According to AM05, In3BPSb3 in R3m, No. 160 (fixed In3BAsSb3 cell) has a computed band gap of 0.0 eV.
According to PET-OMat-S (machine-learned potential), LuLiS2 in R-3m, No. 166 has an elastic constant C44 of 20.72 GPa, a Poisson's ratio (Hill average) of 0.245, a longitudinal speed of sound in a polycrystal of 4.215 km/s, a transverse speed of sound in a polycrystal of 2.450 km/s and an elastic Debye temperature of 300.9 K.